{"formula": "Hg2Rb", "sg": "No. 74", "xc": "r²SCAN", "DOS at EF with SOC [per eV per atom]": 0.56}
{"formula": "UNiSe3", "sg": "No. 62", "xc": "r²SCAN", "DOS at EF with SOC [per eV per atom]": 0.14}
{"formula": "ordered Hf0.5Zr0.5Pt", "sg": "No. 38", "xc": "r²SCAN", "DOS at EF with SOC [per eV per atom]": 0.39, "cohesion energy calculated with SO coupling [eV atom⁻¹]": 6.68}
{"formula": "In21Pd10Th4", "sg": "No. 12", "xc": "r²SCAN", "DOS at EF with SOC [per eV per atom]": 0.29}
{"formula": "RhCoTiHf", "sg": "No. 216", "xc": "r²SCAN", "DOS at EF with SOC [per eV per atom]": 0.65, "cohesion energy calculated with SO coupling [eV atom⁻¹]": 5.72}
{"formula": "Sr3In3Sn", "sg": "C2/m", "xc": "r²SCAN", "DOS at EF with SOC [per eV per atom]": 0.42}
{"formula": "AuCu2SbSe4", "sg": "No. 121", "xc": "r²SCAN", "DOS at EF with SOC [per eV per atom]": 0.16}
{"formula": "In3Pt4Sc", "sg": "No. 139", "xc": "r²SCAN", "DOS at EF with SOC [per eV per atom]": 0.30}
{"formula": "Fe2Ac3LiO9", "sg": "No. 164", "xc": "r²SCAN+U", "DOS at EF with SOC [per eV per atom]": 0.08}
{"formula": "Y2IrZn", "sg": "P21/m", "xc": "r²SCAN", "DOS at EF with SOC [per eV per atom]": 0.74, "cohesion energy calculated with SO coupling [eV atom⁻¹]": 4.69}
{"formula": "AuAgBa", "sg": "No. 187", "xc": "r²SCAN", "DOS at EF with SOC [per eV per atom]": 0.34}
{"formula": "SnPt5Sb", "sg": "No. 123", "xc": "r²SCAN", "DOS at EF with SOC [per eV per atom]": 0.45}